Simulation summary

low quartz (SiO$_2$), aluminum-fluorine pair (Al$_\text{Si}$–F$_\text{O}$), charge -1, spin 1/2, about C1 symmetry, nucleus: O with 2 Si at 1.61 to 1.65 Å, 1.65 Å from the atom with the most spin / r2SCAN on HSE06 geometries (remark: this charge is never the stable one; in a test radical the isotropic part was over 25% off the all-electron value) / isotropic hyperfine parameter a for ¹⁷O: -88.4 MHz / A$_{dip}$(¹⁷O) (A∥ = A$_{iso}$ + 2A_dip): -17.4 MHz
m-HfO$_2$, nitrogen-nitrogen pair (N$_\text{i}$–N$_\text{i}$), charge +1, spin 1/2, about C1 symmetry, nucleus: O with 3 Hf at 2.04 to 2.12 Å, 2.53 Å from the atom with the most spin / HSE06 (remark: this charge is never the stable one) / isotropic hyperfine parameter a for ¹⁷O: -10.2 MHz / A$_{dip}$(¹⁷O) (A∥ = A$_{iso}$ + 2A_dip): -4.29 MHz / Voronoi atomic spin population ρ: 0.025 electrons / s-orbital spin population in the atom's PAW sphere: 0.001 electrons / PAW-sphere p spin population of the atom: 0.020 electrons